DFT results

rev-vdW-DF2//r2SCAN+rVV10 gives the reaction [CHO2]* + HfCp(NMe2)3 → NMe2* + [CHO2]Hf(C5H5)(NMe2)2 (HfCp(NMe2)3 = (cyclopentadienyl)tris(dimethylamido)hafnium) at a full inhibitor layer of HCOOH (bound by HCOOH + OH* → CHO2* + H2O; 4.1 per nm²) on amorphous SiO2 with 4.1 OH per 100 Å² of surface (1.45 nm² cell) (remark: not checked against measurements; one patch of a glass that a learned potential made; the slab has a lower form) an energy of the transition state with respect to the separated reactants of 1.04 eV, a surface reaction barrier starting from the adsorbed state of 1.62 eV, a reaction energy to the adsorbed products, relative to the separated reactants of 0.01 eV and a reaction energy between isolated reactants and isolated products of -0.67 eV.

r2SCAN gives monoclinic (P21/c) ZrO2 with V on 12.5% of the cation sites and N on 6.25% of the anion sites (stress-free, one quasi-random Zr28V4O60N4 cell) an ε_r^S (static, mean) of 21.8, a smallest eigenvalue of the static ε_r tensor at zero strain change of 17.7, a second-largest principal static permittivity at constant strain of 23.0 and a highest principal static relative permittivity at constant strain of 24.6.

HSE06 (relaxed in HSE06) gives H_i in a-Ga-Zn-O (Ga:Zn = 1:5) (remark: a learned potential made the glass; not checked against measurements; leaves out levels buried in the valence band; some of its traps are shallow in r2SCAN, and may ionise in a larger cell) a standard deviation over sites of the filled Kohn-Sham defect level (charge -1, as a hydroxyl beside two trapped electrons) of 0.39 eV.

PBE0-D3(BJ)//ωB97X-D3(BJ) gives the gas-phase dissociative ionization e⁻ + AlH2(NH2) → AlH2⁺ + NH2 + 2 e⁻ (remark: not checked against measurements) an E_th (thermochemical, 0 K) of 11.67 eV.

scalar-relativistic r2SCAN predicts that a neutral Be atom interacting with a neutral Pb atom in vacuum (lowest electronic state found, the interaction energy over the bare nuclei's repulsion) (remark: not checked against measurements; lacks spin-orbit coupling, which matters here) has a screening function Φ(R = 1.4 Å) of 0.00314, a screening function Φ(R = 1.5 Å) of 0.00216, a screening function Φ(R = 1.6 Å) of 0.00140, a screening function Φ(R = 1.8 Å) of 0.000339, a screening function Φ(R = 2 Å) of -0.000268 and a screening function Φ(R = 2.2 Å) of -0.000576.

r2SCAN-D4/SMD//B3LYP-D4 with no outer waters gives the aqueous conversion of [Al(C4H4O6)(H2O)4]⁺ (octahedral, singlet, ligand bound by 1 alcohol O and 1 carboxyl O, protonated at alcohol O and carboxyl O) to [Al(C4H4O6)(H2O)3]⁺ (octahedral, singlet, ligand bound by 1 alcohol OH and 2 carboxyl O, protonated at alcohol O and coordinated alcohol O) (balanced by liquid water; ligand, in any protonation state: L-tartrate) (remark: not checked against measurements) a standard Gibbs energy change at 25 °C of 10.8 kJ/mol.

ωB97M-V/C-PCM//B3LYP-D4 gives Si-N bond breaking by OH⁻(aq) in SiCN modeled as a Si(OH)3-N(CH3)2 cluster (3 further explicit waters, etchant at 1 mol/L, associative path) (remark: this method missed its lab check; the change with temperature is unreliable; ωB97M-V's Si-N barriers are far below those from measured etch rates) a log₁₀(k_TST/s⁻¹) per bond (80 °C, [etchant] = 1 M) of 4.8.

RPA@PBEsol//r2SCAN+rVV10 predicts that RuO4 on the 0.5 ML threefold-O (2×1) precovered Mo(110) surface (coverage 0.89 per nm², intact) (remark: not checked against measurements; partly dissociated, with a bond stretched by over 18%; at best metastable, as a reacted form is lower in r2SCAN+rVV10; a bond of the surface opens) has an E_slab+ads − E_slab − E_ads,free of -6.61 eV.

transition-state theory on ωB97M-V//r2SCAN+rVV10 predicts that bis(tert-butylimido)bis(dimethylamido)molybdenum adsorbed on AlN(0001) with 0.75 ML NH2 + 0.25 ML NH3 on the surface Al atoms (1.00 nm² cell, gas at 10 Pa) (remark: not checked against measurements; crowded by its periodic images; the polar slab has an unscreened field) has a log10(equilibrium coverage) of the molecularly adsorbed species at 250 °C, as a fraction of sites and with reactions neglected of -5.3.

rev-vdW-DF2 gives CCHCHC on W(110) (remark: this method missed its lab check) an E_form using CH4 gas and H2 gas as references of 2.58 eV.

r2SCAN gives a defect pair of Si on the Hf site and an O monovacancy in HfZrO4 (space group Pc) (polar orthorhombic phase, Hf and Zr in alternate (001) planes, charge -2, on the O site with 2 Hf at 2.04 to 2.13 Å and 1 Zr at 2.17 Å) (remark: such values missed their lab check) an O 1s binding-energy shift from the defect-free crystal in the initial-state approximation (average of 3 atoms 3.2 Å from the defect center) of -0.16 eV, an oxygen 1s initial-state core-level shift (CLS) in binding energy with respect to the pristine crystal, for the one atom with the lower value among 2 inequivalent types 3.3 Å from the center of the defect of -0.83 eV, an O 1s BE shift vs. defect-free bulk in the initial-state approximation (single atom 3.3 Å from the defect centre, higher-valued of 2 environments at this distance) of 0.08 eV and an initial-state shift in O 1s core-electron binding energy (ΔCEBE) from its perfect-crystal value, for a single atom 3.6 Å from the defect center of -0.18 eV.

r2SCAN gives one impact of a neutral 50 eV Ar atom on dimerized Si(100) (2×1) with a single H chemisorbed on every dimer atom (incident along the normal, on a line that passes 1.92 Å from Si 1.2 Å below the top and 0.14 Å from Si 2.5 Å below the top, slab at 0 K, at the moment of the greatest force on the projectile) (remark: not checked against measurements; one trajectory, not a mean) a system potential energy measured from that of the unperturbed target and the free projectile of 24.43 eV.

r2SCAN predicts that P at the Cu(111)/TaN(0001) coincidence interface with Ta-terminated WC-type TaN (one solute atom per 0.66 nm², matched at 4:3 surface cells, rotated by 30°, TaN strained by -0.6% and -0.6%) (remark: this method missed its lab check; an idealized interface, with no sites tried inside the TaN; the host has moments that may be an artifact; the conductor would break within itself first) has a solute-induced change in the work of separation per solute atom in the Rice-Wang model, solute on the TaN side after fracture (negative = embrittling) of -1.86 eV and a ΔW_sep/A, solute on the TaN fracture surface of -0.45 J/m².

r2SCAN predicts that an O atom (bonded to 2 In and 1 Zn; 1.88 Å from the defect) at interstitial H (charge +1; as a hydroxyl; nearest metals In at 2.3 Å, Zn at 2.5 Å, In at 2.6 Å, Zn at 3.0 Å and In at 3.1 Å) in amorphous 2:1:3 indium-gallium-zinc oxide (remark: not checked against measurements; a learned potential made the glass; without the cell's charged background, about 0.2 eV higher per unit of positive charge; with the core hole its sign may differ) has an initial-state O 1s core-level binding energy shift relative to the O average in the defect-free film of -0.92 eV and an initial-state contribution to the O 1s binding energy shift, referenced to the same atom with no defect present of 0.25 eV.

r2SCAN-D4//ωB97X-D3(BJ) gives the gas-phase protolysis Pt(acac)2 + HCl → Pt(acac)Cl + Hacac (Hacac: acetylacetone (enol), acac: acetylacetonate) (remark: the same calculation in ωB97M-V missed its lab check on activation energies; the saddle lies below the separated products) an activation enthalpy at 298 K relative to the separated reactants on the singlet surface of 96.9 kJ/mol.

r2SCAN predicts that ZB AlN containing 4.17% dysprosium (cation basis) (stress-free, one quasi-random Al46Dy2N48 cell) (remark: not checked against measurements) has an energy relative to the wurtzite phase of 55.1 meV per formula unit.